Computed values

Crystal & Symmetry & System & Method & Remark & CBM effective mass [m0] & experiment \\
\hline
rhombohedral sulfur & R$\bar{3}$, #148 & - & LDA & doubtful & 0.64 & - \\
trigonal V$_2$TiSrO$_8$ & P$\bar{3}$m1, #164 & +1.2% biaxial strain parallel to (11$\bar{2}$0) & r²SCAN & - & 1.10 & - \\
monoclinic Ca$_2$GeSe$_4$ & P2$_1$/m, #11 & - & r²SCAN & doubtful & 0.69 & - \\
orthorhombic Pt$_3$Rb$_2$S$_4$ & Fmmm, #69 & -2% biaxial strain parallel to (001) & GGA-PBEsol & doubtful & 0.83 & - \\
trigonal AlSc$_2$CuO$_5$ & P3m1, #156 & - & r²SCAN+rVV10 & - & 0.65 & - \\
monoclinic Sc$_4$Au$_4$TeSe$_7$ & Pm, #6 & - & GGA-PBEsol & - & 0.76 & - \\
triclinic C$_{22}$H$_{32}$Se$_4$ & P$\bar{1}$, #2 & cell parameters taken from C$_{22}$H$_{32}$S$_4$ & HSE06+D3(BJ) & doubtful & 4.00 & - \\
triclinic BiScS$_3$ & P$\bar{1}$, #2 & - & GGA-PBEsol & - & 1.64 & - \\
tetragonal HgPb$_4$S$_5$ & I4, #79 & - & r²SCAN & - & 0.22 & - \\
cubic BaKAs & F$\bar{4}$3m, #216 & - & LDA & - & 0.23 & - \\
monoclinic C$_6$N$_6$O$_3$ & P2$_1$, #4 & +0.75% biaxial strain parallel to (001) & r²SCAN+D3(BJ) & doubtful: the cell may not be fully relaxed & 2.69 & - \\
monoclinic PbCdMg$_2$SeTe$_3$ & Pm, #6 & - & EV93 & - & 0.29 & - \\
WSBr4 & P-1 & - & HSE06+D3 & - & 3.89 & - \\
rhombohedral Cd$_2$Pb$_3$S$_3$Te$_2$ & R3m, #160 & ε_[1$\bar{1}$00] = +3%, uniaxial & GGA-PBEsol & - & 0.24 & - \\
Ag3CuY4Te8 & P-4 & - & GGA-PBEsol & - & 1.11 & - \\
rhombohedral Zn$_4$CdS$_2$Se$_3$ & R3m, #160 & under biaxial strain of +2.4% in the (0001) plane, other dimensions fixed & GGA-PBEsol & - & 0.10 & - \\
kyanite (Al$_2$SiO$_5$) & - & ε_[100] = -1.6%, uniaxial & GGA-PBEsol & - & 0.41 & - \\
monoclinic AlBNP & C2/m, #12 & - & r²SCAN+rVV10 & - & 0.56 & - \\
tetragonal ZnSr$_4$O$_5$ & I4, #79 & - & EV93 & - & 0.44 & - \\
monoclinic SnC$_2$O$_4$ (tin(II) oxalate) & C2/c, #15 & -0.5% biaxial strain parallel to (001) & rev-vdW-DF2 & - & 4.09 & - \\
tetragonal double perovskite strontium zinc tungstate & - & - & GGA-PBEsol & - & 1.80 & - \\
orthorhombic tungsten(VI) oxide & Pbcn, #60 & under an applied pressure of 12 GPa & GGA-PBEsol & doubtful: the result may have an error that comes from the set-up or the analysis & 0.40 & WO3 (P21/c) at ambient pressure: electron mass 0.9 m_e (298 K, approximate value) \\
monoclinic CdPb$_3$SeTe$_3$ & Cm, #8 & - & r²SCAN & - & 0.20 & - \\
orthorhombic C$_2$H$_2$N$_2$S & Pnma, #62 & - & r²SCAN+D3(BJ) & - & 1.79 & - \\